{"formula": "2H-tungsten disulfide", "case": "complex of W-site Ta and S-site N, 2H polytype, experimental lattice constants, charge state 0", "xc": "DFT-r2SCAN", "⟨q_Bader⟩ over 2 S atoms at 4.0 Å from the defect centre [e]": -0.69, "q_Bader(W) for one atom 4.1 Å from the defect center [e]": 1.37}
{"formula": "CuAu-I ordered InGaAs₂", "sg": "P-4m2", "case": "complex of a Ga vacancy defect and As-site S, In and Ga in alternate (001) planes (the real alloy is mostly random), charge -2, atom: S with 1 Ga at 2.35 Å and 2 In at 2.56 Å, part of the defect", "xc": "DFT-r2SCAN", "ground-state Bader charge of S [e]": -0.84}
{"formula": "cadmium selenide (CdSe)", "sg": "P6₃mc", "case": "S replacing Se at the I_2 fault, (0001) plane,, in the q = 0 charge state", "xc": "r2SCAN (VASP)", "sulfur Bader net charge at the nearest site to the fault plane [e]": -0.9, "minimum S–Cd separation for the site nearest the fault plane [Å]": 2.570, "off-center displacement of S at the site closest to the fault plane [Å]": 0.01, "Bader charge of S far from the fault [e]": -0.9, "distance from S to its nearest Cd neighbor in the bulk-like region far from the fault [Å]": 2.570, "off-site shift Δr(S) at a site remote from the fault [Å]": 0.01}
{"formula": "TiAlN2", "sg": "I41/amd", "case": "S migration by the interstitial mechanism, at rest S takes a site of N and pushes that atom out, at the highest saddle for diffusion within the (001) plane, S next to 1 N and 1 Al, host N displaced off the lattice sites", "xc": "DFT-r2SCAN", "net Bader charge of sulfur [e]": -0.79, "Bader atomic volume of sulfur [Å³]": 14.1}
{"formula": "WSi2", "sg": "I4/mmm", "case": "S migration by the interstitial mechanism, at the highest saddle for diffusion within the (001) plane, S next to 2 Si and 3 W", "xc": "DFT-r2SCAN", "net Bader charge of sulfur [e]": -1.60, "Bader atomic volume of sulfur [Å³]": 14.8}
{"formula": "iridium monosilicide (IrSi)", "sg": "Pnma", "case": "S hopping between interstitial positions, saddle limiting S diffusion in the (100) plane, S kicking out host Si, S near 3 Si and 2 Ir, host Si atoms off their lattice sites", "xc": "DFT-r2SCAN", "net Bader charge of sulfur [e]": -0.90, "Bader atomic volume of sulfur [Å³]": 15.1}
{"formula": "wurtzite aluminum nitride", "case": "complex of N-site S and N-site C, charge 0, atom: S with 4 Al at 2.20 to 2.23 Å, part of the defect", "xc": "DFT-r2SCAN", "ground-state Bader charge of S [e]": -1.69}
{"formula": "zinc-blende ZnS", "sg": "F-43m", "case": "vacancy of S next to a vacancy of Zn, charge 0", "xc": "DFT-r2SCAN", "⟨q_Bader⟩ over 3 S atoms at 2.8 Å from the defect centre [e]": -0.89, "⟨q_Bader⟩ over 3 Zn atoms at 3.4 Å from the defect centre [e]": 0.91, "⟨q_Bader⟩ over 6 Zn atoms at 3.9 Å from the defect centre [e]": 0.93, "⟨q_Bader⟩ over 3 Zn atoms at 4.7 Å from the defect centre [e]": 0.93, "q_Bader(S) for one atom 4.8 Å from the defect center [e]": -0.94}